{"compound": "monoclinic HfO2", "space_group": "P21/c", "system": "C on O's site next to Y on Hf's site", "method": "DFT-r2SCAN", "remark": "C_O–Y_Hf(+5) has rearranged away from the named sites; C_O–Y_Hf(+5) may not be converged; the host may rearrange around C_O(+6); C_O(+6) may not be converged", "binding energy ((C_O-Y_Hf) (q = +5) from C_O (q = +6) + Y_Hf (q = -1), positive if bound) [eV]": 1.50}